| compound | system | theory | remark | calculated mean energy of the second-lowest minority-spin Ge p level in the gap (above the valence band edge) [eV] | calculated bottom of the second-lowest minority-spin Ge p level in the gap (above the valence band edge) [eV] | calculated top of the second-lowest minority-spin Ge p level in the gap (above the valence band edge) [eV] | filling of the second-lowest minority-spin Ge p level in the gap [%] | share on Ge of the second-lowest minority-spin Ge p level in the gap [%] |
|---|---|---|---|---|---|---|---|---|
| Ge-doped AlP (F-43m, 3.8×10²⁰ cm⁻³, 1.56% of P sites substituted) | ordered neutral dopants, r2SCAN lattice parameters of the pristine host, site symmetry 3m, spin-orbit coupling neglected | TASK on r2SCAN geometries | not checked against measurements; another form is close in energy, and other methods may prefer it; the valence band edge is ill-defined | 0.80 | 0.70 | 0.94 | 0.0 | 40 |